## clean Cu(100) surface, reaction Hf(NEtMe)4 → Hf(NEtMe)3* + NEtMe* (Hf(NEtMe)4 = tetrakis(ethylmethylamido)hafnium), lateral cell area: 1.01 nm²
r²SCAN+rVV10 results
remark: this method missed its lab check on barriers; crowded by its periodic images
activation barrier from the adsorbed state: 0.43 eV
TS energy relative to separated reactants: -1.78 eV

## gas-phase reaction MoO2(iPr-amd)2 + NH3 → MoO2(NH2)(iPr-amd) + HiPr-amd, iPr-amd: N,N'-diisopropylacetamidinato
PBE0-D3(BJ) results
magnitude of the imaginary frequency at the transition state: 1017 1/cm
d(N-H) of the breaking bond in the transition state: 1.302 Å
d(Mo-N) of the breaking bond in the transition state: 3.312 Å
d(N-H) of the forming bond in the transition state: 1.243 Å
d(Mo-N) of the forming bond in the transition state: 2.160 Å

## O vacancy holding one H in amorphous In-Ga oxide (In:Ga = 2:1), one H–Ga bond (1.61 Å) and one H–In bond (2.07 Å), first O neighbour of H at 2.46 Å, defect in the 0 charge state
DFT (r2SCAN) results
remark: a learned potential made the glass
q$_{Bader}$(H): -0.41 e

## gaseous NbO(OH), name: hydroxooxoniobium
binary-encounter-Bethe (BEB) theory on Hartree-Fock orbitals with an ωB97M-V threshold results
remark: not checked against measurements; Hartree-Fock's electronic state may differ from DFT's
electron-impact ionization rate constant (Maxwellian EEDF, T$_e$ = 2 eV): 4.9e-16 m³/s
electron-impact ionization rate constant (Maxwellian EEDF, T$_e$ = 3 eV): 2.7e-15 m³/s
electron-impact ionization rate constant (Maxwellian EEDF, T$_e$ = 5 eV): 1.3e-14 m³/s
electron-impact ionization rate constant (Maxwellian EEDF, T$_e$ = 10 eV): 5.8e-14 m³/s

## the reaction SiClN(C(CH3)(NCH(CH3)2))(CH(CH3)2)* → iPr-amd* + SiCl* on Si-terminated CoSi2(111), iPr-amd: N,N'-diisopropylacetamidinate
rev-vdW-DF2 results
remark: not checked against measurements
energy change of the surface reaction, each species adsorbed on its own: 0.09 eV

## a single Mn adatom on Si(111), with one H on each top Si atom
HSE06//r²SCAN+rVV10 results
remark: the same calculation in r2SCAN+rVV10 missed its lab check on barriers; the adatom is metastable, as it's lower once it enters or rearranges the surface; the program warned about an electronic state
activation energy for adatom hopping along the easiest direction: 0.046 eV

## CoH(PF$_3$)(a) → Co(PF$_3$)(a) + H(a) on CoAl(110)-Al/Co
harmonic transition-state theory on rev-vdW-DF2 results
remark: this method missed its lab check on barriers; the program warned about an electronic state
common logarithm of the rate constant of the back reaction in s⁻¹ per site, at 300 °C and unit coverages: 10.7

## amorphous HfO2 with 6.7 OH per nm², reaction O-H* + HfCp(NMe2)3 → O-Hf(C5H5)(NMe2)2* + HNMe2 (HfCp(NMe2)3 = (cyclopentadienyl)tris(dimethylamido)hafnium) at a full inhibitor layer of ethanol (bound by EtOH + OH* → C2H5O* + H2O; 5.9 per nm²), less one molecule per cell,, 1.19 nm² cell
ωB97M-V//r²SCAN+rVV10 results
remark: not checked against measurements; one patch of a glass that a learned potential made
TS energy relative to separated reactants: 1.07 eV
activation barrier from the adsorbed state: 2.14 eV
transition-state destabilization by the inhibitor (positive if raised), inhibited minus uninhibited surface at their respective best sites: 2.87 eV
energy of the adsorbed products relative to the separated reactants: 0.99 eV
overall reaction energy, separated reactants to separated products: 0.02 eV

## alpha-quartz silica, B–vacancy defect pair (B$_{Si}$–Vac$_{O}$), defect charge +1, C1 point symmetry
PBEsol at r²SCAN's lattice results
⟨d(B–O)⟩ over 3 O neighbors of the defect B: 1.371 Å

## hydroxylated monoclinic ZrO2(-111), with 4.5 bridging OH per nm², etch step *Zr + *OH + HI(g) → *Zr-I + H2O(g) (HI turning OH into H2O), 1.33 nm² cell
rev-vdW-DF2//r²SCAN+rVV10 results
remark: not checked against measurements
ΔE$_{ads}$ before reaction (negative if bound): -0.41 eV
overall reaction energy, separated reactants to separated products: -0.65 eV
reaction energy from the separated reactants to the adsorbed products, before desorption: -1.43 eV
desorption energy of the product molecule: 0.78 eV

## a-InGaZnO$_4$ with a surface OH coverage of 6.9 per nm², reaction [C4H9S]* + MoO2Cl2 → Cl* + [C4H9S]MoO2Cl at a full inhibitor layer of butanethiol (bound by BuSH + OH* → C4H9S* + H2O; 5.2 per nm²), lateral cell area: 1.16 nm²
optB88-vdW//r²SCAN+rVV10 results
remark: not checked against measurements; one patch of a glass that a learned potential made; the slab has a lower form
energy of the adsorbed products relative to the separated reactants: -0.68 eV
overall reaction energy, separated reactants to separated products: 0.37 eV

## I4/mmm Pt2Si(112) with one adsorbed N atom per cell, 137 Å² surface cell
DFT (r2SCAN) results
mean length of the Pt–N bonds joining the added atoms to the substrate: 2.06 Å
mean length of the Si–N bonds joining the added atoms to the substrate: 1.70 Å